Compound, Symmetry, System, Theory, Result, measured
rock-salt CaO, -, +1.6% biaxial strain in the (111) plane, HSE06, theoretical VBM–CBM gap 5.2 eV, "unstrained CaO (Fm-3m): band gap = 6.9 eV (direct, from optical data)"
Au2AgNiIn2, C2, -, MACE-MPA-0 (machine-learned potential), lowest ω_opt(Γ) (< 0 if imaginary) 25.68 cm-1, -